[DFT (PBE)] TaWS8 (space group P422): C33 = 184.2 GPa, C44 = 36.30 GPa
[PBE+D3(BJ)] CdHfBr6 (space group R3): C33 = 20.48 GPa, C44 = 4.81 GPa, Poisson's ratio (Voigt–Reuss–Hill average) = 0.266